Simulation summary

Zn5MgTe6 (space group R3) / DFT-PBEsol / density: 5.356 g/cm³ / mean distance to the nearest neighbour: 2.641 Å / lattice constant a: 7.498 Å / lattice constant c: 21.34 Å / mean distance from the Te site to its 4 nearest neighbours: 2.658 Å
Al5Ni2 (space group I4/mmm), uniaxial [110] strain of +1.2% / DFT-PBE / volume: 14.1 Å³/atom
indium monotelluride (space group P-6m2), -1.5% biaxial strain parallel to (0001) / PET-OMat-S+D3(BJ) (machine-learned potential) (remark: without LO-TO splitting) / highest zone-center phonon: 205 cm-1
BaAlAsO3F2 (space group P-62c) / SevenNet-l3i5 (machine-learned potential) / lowest optical phonon at the zone centre (negative if imaginary): -114.6 cm⁻¹
GeSb2SeTe3, two-dimensional structure / DFT-PBEsol / theoretical smallest direct gap: 0.781 eV
PtSi (space group F-43m) / AM05 (remark: doubtful: it includes the strain energy of another functional's geometry) / energy relative to the Pnma structure: 403.9 meV/atom
GeSi2N4 (space group Pm), (100) in-plane biaxial strain of -3%, no out-of-plane cell relaxation / PET-OMat-S (machine-learned potential) / energy relative to the unstrained cell: 33.88 meV/atom / mean in-plane stress, positive in tension: -16.98 GPa
SbB5P6 (space group Amm2) / PBE+D2 / density of states within about 0.4 eV of the Fermi level: 0.283 states/eV per atom